* CrRh3 (Pm-3m): rMGGAC total magnetic moment per atom 0.50 μB/atom
* AgTlSnCl3F3 (P1): PBEsol E_form -1.48 eV/atom
* magnesium metasilicate perovskite: r2SCAN+rVV10 computed direct gap Eg,dir 7.039 eV [measured: MgSiO3 (enstatite, Pbca): band gap 8.8 eV (300 K, normal-incidence specular reflectance)]
* CaAu4Sb2 (R-3m): PET-OMAD-S (machine-learned potential) E_form -0.28 eV/atom